| compound | space group | system | method | remark | surface energy [J/m2] |
|---|---|---|---|---|---|
| In2PdPtBa | P4/nmm | (100)-oriented surface, 9.5 Å thick film | WC | doubtful: it includes the strain energy of another functional's geometry | 0.87 |